{"formula": "Fe3GaC", "sg": "R-3m", "xc": "r2SCAN", "largest atomic moment [μB]": 2.29, "magnetisation [T]": 0.00, "size of the spin polarisation at Fermi level [%]": 0.00, "lead of parallel spins over the best other order [meV per magnetic atom]": -117}
{"formula": "Mn3Ga2O8", "sg": "C2/m, #12", "xc": "r2SCAN+U", "volume [Å³ per atom]": 10.6}